* Ti3NbSn2C2 (P3m1): r²SCAN+rVV10 shear modulus 96 GPa, tensile modulus 241 GPa
* TaGe (Pnma): r²SCAN shear modulus 79 GPa, tensile modulus 203 GPa
* hexagonal close-packed zirconium, non-spin-polarized: r²SCAN shear modulus 41.1 GPa, tensile modulus 108 GPa; vs lab value: Zr (P63/mmc): shear modulus = 35.8 GPa (polycrystal), Young's modulus = 90 GPa
* BaZn2Si2O7 (Cmcm): r²SCAN+rVV10 shear modulus 27 GPa, tensile modulus 74 GPa
* La3Pt5 (P-62m): r²SCAN shear modulus 31 GPa, tensile modulus 86 GPa
* Th2Tl (I4/mcm): PBEsol shear modulus 29 GPa, tensile modulus 76 GPa
* BaLa3Te4 (Cmmm): r²SCAN+rVV10 shear modulus 26 GPa, tensile modulus 67 GPa
* aluminum monotelluride (P-3m1): r²SCAN+rVV10 shear modulus 15 GPa, tensile modulus 37 GPa
* Ba8Mn8O21 (Pm): r²SCAN+U shear modulus 63 GPa, tensile modulus 158 GPa
* Mo2As3 (C2/m): r²SCAN shear modulus 75 GPa, tensile modulus 188 GPa
* Cu8Mg16In7MoSe32 (P1): r²SCAN+rVV10 shear modulus 16 GPa, tensile modulus 44 GPa
* V4S9Br4 (P4/nmm): r²SCAN shear modulus 6 GPa, tensile modulus 16 GPa
* Ti8N5 (P-4m2): PBEsol shear modulus 114 GPa, tensile modulus 291 GPa
* Na4PbO4 (P-1): r²SCAN shear modulus 23 GPa, tensile modulus 59 GPa
* NaAg3O2 (Ibam): r²SCAN shear modulus 16 GPa, tensile modulus 44 GPa
* K2SeO3 (P-3): r²SCAN+rVV10 shear modulus 14 GPa, tensile modulus 37 GPa
* Hg8Cd7TcTe8S8 (P1): r²SCAN shear modulus 14 GPa, tensile modulus 38 GPa
* Zr3In2Al (P4/mmm): r²SCAN+rVV10 shear modulus 60 GPa, tensile modulus 150 GPa
* Fe2Ni5Ga (P4/mmm): r²SCAN shear modulus 84 GPa, tensile modulus 222 GPa
* Zn2Sn2Sb3P (C2): r²SCAN+rVV10 shear modulus 30 GPa, tensile modulus 77 GPa
* thallium(III) fluoride (Pnma): r²SCAN shear modulus 35 GPa, tensile modulus 90 GPa
* Ge4AsTe5 (Immm): r²SCAN+rVV10 shear modulus 28 GPa, tensile modulus 72 GPa
* Ga2TeS2 (I4_1md): r²SCAN shear modulus 22 GPa, tensile modulus 54 GPa
* Ba2Ni2Ga (R-3m): r²SCAN+rVV10 shear modulus 10 GPa, tensile modulus 26 GPa
* Sn2Sb2Te4S (P-3m1): r²SCAN+rVV10 shear modulus 23 GPa, tensile modulus 57 GPa
* CdAl2GeN4 (I-42m): r²SCAN shear modulus 100 GPa, tensile modulus 255 GPa
* ordered ZnTe0.75Se0.25 (P-43m): r²SCAN shear modulus 26 GPa, tensile modulus 67 GPa
* TiNb6Mo3 (P2_1/m): r²SCAN shear modulus 55 GPa, tensile modulus 152 GPa
* K2Mn2C12O12·2H2O (P21/c): r²SCAN shear modulus 13 GPa, tensile modulus 35 GPa
* Sr7Au5 (C2/m): r²SCAN shear modulus 12 GPa, tensile modulus 33 GPa
* Ga2TiO5 (Cmcm): r²SCAN shear modulus 72 GPa, tensile modulus 193 GPa
* Sc(NH3)Cl3 (P-1): r²SCAN shear modulus 5 GPa, tensile modulus 14 GPa